When a two-dimensional crystal of Sn3S4Se2 (R3, No. 146) (1 layer) is calculated with LDA, the cleavage energy E_cl is 0.30 J/m^2.